First-principles data

Formula; Space group; Method; Remark; Result
Li2AgInCl6; R3; MACE-MPA-0 (machine-learned potential); -; "Hill-averaged shear modulus GH 7.23 GPa; E_VRH 19.85 GPa; elastic stiffness constant C11 39.07 GPa; elastic stiffness constant C12 20.38 GPa; elastic stiffness constant C13 17.73 GPa; elastic stiffness constant C33 44.41 GPa"
calcium tin telluride CaSnTe₂; R3̄m, rhombohedral; PET-OMat-S (machine-learned potential); -; "Hill-averaged shear modulus GH 22.41 GPa; E_VRH 56.02 GPa; elastic stiffness constant C11 63.87 GPa; elastic stiffness constant C12 18.07 GPa; elastic stiffness constant C13 28.03 GPa; elastic stiffness constant C33 60.31 GPa"
BiInSb₂Te₆; Imm2, orthorhombic; GGA-PBEsol; -; "Hill-averaged shear modulus GH 12.07 GPa; E_VRH 33.47 GPa; Poisson's ratio νH in the Hill approximation 0.387; polycrystalline longitudinal sound velocity 3.031 km s⁻¹; aggregate shear-wave velocity VS 1.304 km s⁻¹; Debye characteristic temperature from elastic data 139.4 K"
cesium rubidium thallium fluoride Cs₂RbTlF₄; P2/m, monoclinic; vdW-DF2; -; "Hill-averaged shear modulus GH 11.93 GPa; E_VRH 31.34 GPa; Poisson's ratio νH in the Hill approximation 0.313; polycrystalline longitudinal sound velocity 2.956 km s⁻¹; aggregate shear-wave velocity VS 1.542 km s⁻¹"
Se₃Te₅W₄; Cm, monoclinic; rVV10; -; "Hill-averaged shear modulus GH 29.20 GPa; E_VRH 71.42 GPa; highest zone-center phonon frequency of the computed cell 261.5 cm^-1; mixing energy relative to WSe₂ and WTe₂ in the P63/mmc structure 16.80 meV/atom; Poisson's ratio νH in the Hill approximation 0.223; directionally averaged hole effective mass (harmonic mean) 1.275 m_e"
AsLiSSe; Pm, monoclinic; r²SCAN; -; "Hill-averaged shear modulus GH 20.73 GPa; E_VRH 51.06 GPa; Poisson's ratio νH in the Hill approximation 0.232; polycrystalline longitudinal sound velocity 3.932 km s⁻¹; aggregate shear-wave velocity VS 2.324 km s⁻¹"
Al₂BGaSb₄; R3m, rhombohedral; PET-OMat-S (machine-learned potential); -; "Hill-averaged shear modulus GH 30.11 GPa; E_VRH 76.06 GPa; elastic stiffness constant C11 93.27 GPa; elastic stiffness constant C12 32.29 GPa; elastic stiffness constant C13 29.36 GPa; elastic stiffness constant C33 114.8 GPa"
As₃B₂In₃P₂; R3m, rhombohedral; GGA-PBEsol; -; "Hill-averaged shear modulus GH 32.20 GPa; E_VRH 84.21 GPa; elastic stiffness constant C11 101.2 GPa; elastic stiffness constant C12 51.69 GPa; elastic stiffness constant C13 45.13 GPa; elastic stiffness constant C33 189.3 GPa"
indium gallium aluminum phosphide InGaAl₂P₄; Amm2, orthorhombic; r²SCAN; -; "Hill-averaged shear modulus GH 47.39 GPa; E_VRH 119.6 GPa; Poisson's ratio νH in the Hill approximation 0.262; Vickers hardness HV from an empirical formula 7.156 GPa; polycrystalline longitudinal sound velocity 6.500 km s⁻¹"
intermetallic PtCu₂Al; I4̄m2, tetragonal; EAM (force field); -; "Hill-averaged shear modulus GH 36.36 GPa; E_VRH 99.64 GPa; elastic stiffness constant C11 161.4 GPa; elastic stiffness constant C12 111.0 GPa; elastic stiffness constant C13 117.6 GPa; elastic stiffness constant C33 139.0 GPa"
tantalum zirconium carbide Ta₃ZrC₄; Pmmm, orthorhombic; PET-MAD-S 1.6 (machine-learned potential); -; "Hill-averaged shear modulus GH 148.0 GPa; E_VRH 369.6 GPa; Poisson's ratio νH in the Hill approximation 0.249; polycrystalline longitudinal sound velocity 6.011 km s⁻¹; aggregate shear-wave velocity VS 3.475 km s⁻¹; Debye characteristic temperature from elastic data 508.0 K"
intermetallic TiAuGa₂; P4/mmm, tetragonal; MACE-MPA-0 (machine-learned potential); -; "Hill-averaged shear modulus GH 49.84 GPa; E_VRH 131.0 GPa; elastic stiffness constant C11 166.3 GPa; elastic stiffness constant C12 82.73 GPa; elastic stiffness constant C13 92.69 GPa; elastic stiffness constant C33 192.5 GPa"
AsF₆Fe; R3̄, rhombohedral; MACE-MPA-0 (machine-learned potential); "not the ground state; doubtful: it relaxed to a cell whose proportions differ from the given one's by over 8%"; "Hill-averaged shear modulus GH 39.59 GPa; E_VRH 100.9 GPa; elastic stiffness constant C11 125.5 GPa; elastic stiffness constant C12 38.38 GPa; elastic stiffness constant C13 60.09 GPa; elastic stiffness constant C33 103.9 GPa"
intermetallic HfZr₂Pt₃Ga₃; Amm2, orthorhombic; PET-OMAD-S (machine-learned potential); -; "Hill-averaged shear modulus GH 63.04 GPa; E_VRH 166.8 GPa; Poisson's ratio νH in the Hill approximation 0.323; polycrystalline longitudinal sound velocity 4.404 km s⁻¹; aggregate shear-wave velocity VS 2.252 km s⁻¹; Debye characteristic temperature from elastic data 291.3 K"
intermetallic WPt₃; P4/mmm, tetragonal; PET-OMAD-S (machine-learned potential); -; "Hill-averaged shear modulus GH 99.28 GPa; E_VRH 266.0 GPa; elastic stiffness constant C11 459.1 GPa; elastic stiffness constant C12 161.7 GPa; elastic stiffness constant C13 212.8 GPa; elastic stiffness constant C33 398.1 GPa"
Y6Al2C; Fm-3m; GGA-PBEsol; -; "Hill-averaged shear modulus GH 45.42 GPa; E_VRH 109.8 GPa; elastic stiffness constant C11 116.0 GPa; elastic stiffness constant C12 36.21 GPa; elastic stiffness constant C44 49.53 GPa; Poisson's ratio νH in the Hill approximation 0.209"
GeSi₅Ta₂Ti; C2, monoclinic; PET-OMat-S (machine-learned potential); -; "Hill-averaged shear modulus GH 114.4 GPa; E_VRH 277.8 GPa; Poisson's ratio νH in the Hill approximation 0.214; polycrystalline longitudinal sound velocity 6.369 km s⁻¹; aggregate shear-wave velocity VS 3.842 km s⁻¹; Debye characteristic temperature from elastic data 514.8 K"
intermetallic Au₂Ag₃; R3̄m, rhombohedral; SevenNet-l3i5 (machine-learned potential); -; "Hill-averaged shear modulus GH 19.17 GPa; E_VRH 54.46 GPa; elastic stiffness constant C11 143.2 GPa; elastic stiffness constant C12 104.3 GPa; elastic stiffness constant C13 94.72 GPa; elastic stiffness constant C33 151.6 GPa"
barium palladium tin silicide BaPdSnSi₂; I4mm, tetragonal; SevenNet-l3i5 (machine-learned potential); -; "Hill-averaged shear modulus GH 19.22 GPa; E_VRH 52.29 GPa; elastic stiffness constant C11 95.98 GPa; elastic stiffness constant C12 47.45 GPa; elastic stiffness constant C13 50.73 GPa; elastic stiffness constant C33 75.85 GPa"
cadmium zinc oxide CdZn₃O₄; Amm2, orthorhombic; PET-OMat-S+D3(BJ) (machine-learned potential); -; "Hill-averaged shear modulus GH 25.71 GPa; E_VRH 71.63 GPa; Poisson's ratio νH in the Hill approximation 0.393; polycrystalline longitudinal sound velocity 5.094 km s⁻¹; aggregate shear-wave velocity VS 2.139 km s⁻¹; Debye characteristic temperature from elastic data 300.5 K"
AgGa2Ge; P4/mmm; PET-OMAD-S (machine-learned potential); -; "Hill-averaged shear modulus GH 4.53 GPa; E_VRH 13.31 GPa; elastic stiffness constant C11 74.11 GPa; elastic stiffness constant C12 69.71 GPa; elastic stiffness constant C13 63.81 GPa; elastic stiffness constant C33 79.54 GPa"
AlAs₃In₃Sb; Pmm2, orthorhombic; DFT-LDA; -; "Hill-averaged shear modulus GH 28.34 GPa; E_VRH 73.11 GPa; Poisson's ratio νH in the Hill approximation 0.290; Vickers hardness HV from an empirical formula 4.280 GPa; polycrystalline longitudinal sound velocity 4.218 km s⁻¹; aggregate shear-wave velocity VS 2.295 km s⁻¹"
thallium gallium aluminum nitride TlGa₃Al₂N₆; P3m1, trigonal; SevenNet-0 (machine-learned potential); -; "Hill-averaged shear modulus GH 73.04 GPa; E_VRH 190.2 GPa; elastic stiffness constant C11 265.8 GPa; elastic stiffness constant C12 117.5 GPa; elastic stiffness constant C13 92.79 GPa; elastic stiffness constant C33 302.5 GPa"
Al₂CdSeTe₃; P1, triclinic; PET-OMat-S (machine-learned potential); -; "Hill-averaged shear modulus GH 16.39 GPa; E_VRH 40.99 GPa; Poisson's ratio νH in the Hill approximation 0.250; polycrystalline longitudinal sound velocity 3.254 km s⁻¹; aggregate shear-wave velocity VS 1.878 km s⁻¹; Debye characteristic temperature from elastic data 195.4 K"
Cd2Hg2ZnTe5; R3m; GGA-PBEsol; -; "Hill-averaged shear modulus GH 15.07 GPa; E_VRH 40.44 GPa; elastic stiffness constant C11 65.93 GPa; elastic stiffness constant C12 32.43 GPa; elastic stiffness constant C13 28.72 GPa; elastic stiffness constant C33 72.78 GPa"
calcium rhodium cobalt boride Ca₂Rh₃Co₂B₄; Fmmm, orthorhombic; SevenNet-0 (machine-learned potential); -; "Hill-averaged shear modulus GH 49.38 GPa; E_VRH 134.0 GPa; Poisson's ratio νH in the Hill approximation 0.357; polycrystalline longitudinal sound velocity 5.890 km s⁻¹; aggregate shear-wave velocity VS 2.779 km s⁻¹; Debye characteristic temperature from elastic data 396.1 K"
BeZn3S4; P-43m; PET-OMat-S (machine-learned potential); -; "Hill-averaged shear modulus GH 39.32 GPa; E_VRH 100.2 GPa; elastic stiffness constant C11 108.6 GPa; elastic stiffness constant C12 56.87 GPa; elastic stiffness constant C44 52.10 GPa; Poisson's ratio νH in the Hill approximation 0.275"
Br₃CaClInTl; Cm, monoclinic; PET-OMAD-S (machine-learned potential); -; "Hill-averaged shear modulus GH 6.41 GPa; E_VRH 16.09 GPa; highest zone-center phonon frequency of the computed cell 231.1 cm^-1; mixing energy relative to CaTlInBr₄ and CaTlInCl₄ in the Cm structure 6.098 meV/atom; Poisson's ratio νH in the Hill approximation 0.255; polycrystalline longitudinal sound velocity 2.058 km s⁻¹"
Hg₄Mg₂SeTe₅; Cm, monoclinic; GGA-PBEsol; -; "Hill-averaged shear modulus GH 13.07 GPa; E_VRH 35.41 GPa; highest zone-center phonon frequency of the computed cell 274.8 cm^-1; mixing energy relative to MgHg₂Te₃ and MgHg₂Se₃ in the Imm2 structure -5.266 meV/atom; Poisson's ratio νH in the Hill approximation 0.354; polycrystalline longitudinal sound velocity 2.966 km s⁻¹"
cadmium antimonide CdSb₂; Pna2₁, orthorhombic; PET-OMat-S (machine-learned potential); -; "Hill-averaged shear modulus GH 14.26 GPa; E_VRH 36.95 GPa; highest zone-center phonon frequency of the computed cell 167.9 cm^-1; Poisson's ratio νH in the Hill approximation 0.296; polycrystalline longitudinal sound velocity 3.058 km s⁻¹; aggregate shear-wave velocity VS 1.647 km s⁻¹"
NOV; P2₁/c, monoclinic; PET-MAD-S 1.6 (machine-learned potential); -; "Hill-averaged shear modulus GH 96.19 GPa; E_VRH 252.6 GPa; Poisson's ratio νH in the Hill approximation 0.313; polycrystalline longitudinal sound velocity 8.437 km s⁻¹; aggregate shear-wave velocity VS 4.400 km s⁻¹; Debye characteristic temperature from elastic data 704.2 K"
AsBiLu₂O₈; C2, monoclinic; GGA-PBEsol; -; "Hill-averaged shear modulus GH 42.82 GPa; E_VRH 117.5 GPa; Poisson's ratio νH in the Hill approximation 0.372; polycrystalline longitudinal sound velocity 4.890 km s⁻¹; aggregate shear-wave velocity VS 2.205 km s⁻¹"